Calculated properties

At the r²SCAN level, In4P3As (Cm) (+1.5% biaxial strain in the (001) plane, other dimensions held) shows an average nearest-neighbour interatomic distance of 2.590 Å, a d_min(In–first shell) of 2.576 Å and a longest In–X distance (X = first-shell neighbor) of 2.659 Å.